LC-ωPBE-D3(BJ)/SMD//B3LYP-D4 gives Si-Ge bond oxidation in SiGe (modeled as a SiH(GeH3)F-GeH3 cluster) by peracetic acid (PAA) in aqueous solution (extra explicit H2O: 3, etchant: 1 mol/L, reaction type: multistep oxidation) (remark: this method missed its lab check; in ωB97M-V/SMD it lies below a neighboring minimum, so is no barrier from that side) a free energy of TS1 (Si–O formation with H transfer) relative to the isolated reactants at 25 °C of 38.0 kJ mol⁻¹. LC-ωPBE-D3(BJ)/SMD//B3LYP-D4 gives the aqueous cleavage of the Si-Si bond of SiH-Si at a corner of a ten-atom cage cut from silicon and capped with H, as on a (111) face (a cluster model of silicon) by water (3 additional explicit water molecules, pure water, associative mechanism) (remark: this method missed its lab check; in ωB97M-V/SMD it lies below a neighboring minimum, so is no barrier from that side) a free energy of activation from the separated reactants to the first transition state at 25 °C (Si–O bond formation with 2 hydrogen transfers) of 122.9 kJ mol⁻¹ and a Gibbs free energy of TS3 (2 H transfers) relative to the separated reactants at 25 °C of 141.2 kJ mol⁻¹. ωB97M-V/SMD//B3LYP-D4 predicts that Ge–Ge scission by F⁻ in aqueous media (germanium modeled as the Ge(GeH3)F2–GeH3 cluster) (plus 3 explicit H2O, etchant conc. 1 M, proceeding associatively) (remark: this method missed its lab check; no saddle was found, so a constrained structure stands in for it) has a first transition-state free energy referenced to the reactants at infinite separation (germanium–fluorine bond formation, 25 °C) of 32.5 kJ mol⁻¹. PBE0-D3(BJ)/SMD//B3LYP-D4 gives Si-O bond breaking by H2PO4⁻(aq) in SiO2 modeled as a SiF3-OSiH3 cluster (plus 3 explicit H2O, etchant conc. 1 M, proceeding associatively) (remark: this method missed its lab check; no saddle was found, so a constrained structure stands in for it) a first transition-state free energy referenced to the reactants at infinite separation (silicon–oxygen bond formation, 25 °C) of 25.8 kJ mol⁻¹.